{"compound": "TaPd2", "space_group": "Immm", "system": "-2.25% biaxial strain in the (100) plane, other dimensions held", "method": "r²SCAN", "remark": "without LO-TO splitting", "maximum zone-center phonon frequency (no LO-TO splitting) [cm⁻¹]": 230}
{"compound": "rhombohedral VSe2 (vanadium diselenide)", "space_group": "R-3m, rhombohedral", "method": "rVV10", "magnetization M [μB/atom]": 0.26}